Al3 In1 P2 Sb2 in Cm | PBE0 (remark: doubtful: it includes the strain energy of another functional's geometry) | energy of mixing from In2PSb and Al2PSb in the Cm structure 6.993 meV/atom